DFT results

tetragonal scandium gold copper boride Sc₂Au₄Cu₂B (space group I4/mmm, no. 139) by DFT (LDA) (remark: doubtful: it includes the strain energy of another functional's geometry) -> energy of formation -0.26 eV per atom
hexagonal sodium cadmium phosphide NaCdP (space group P6₃/mmc, no. 194) by DFT (PBEsol) -> energy of formation -0.27 eV per atom